Simulation summary

compound & system & theory & remark & isotropic ²⁵Mg hyperfine coupling a [MHz] & axial ²⁵Mg hyperfine coupling b (A∥ = a + 2b) [MHz] \\
\hline
magnesium oxide & Ti$_{\mathrm{Mg}}$–V$_{\mathrm{O}}$ complex, charge +1, spin 1/2, about C2v symmetry, nucleus: Mg with 5 O at 2.06 to 2.14 Å, 3.0 Å from the atom with the most spin, mean of 2 alike & r²SCAN on HSE06 geometries & the isotropic part lacks core polarization & 2.06 & -0.21 \\